DFT results

[r²SCAN+rVV10] α-cristobalite SiO2(101) with 4.9 F per nm², etch step (*O)3SiF + H(g) → (*O)2SiF• + *OH (H• breaking the Si-O back bond, from the O side), 1.63 nm² cell: E_HOMO (slab, before reaction, vs. vacuum) = -9.39 eV, slab LUMO energy vs. vacuum before the reaction step = -2.33 eV, difference in outward supercell dipole between the transition state and the starting surface (TS minus surface) = 0.04 e Å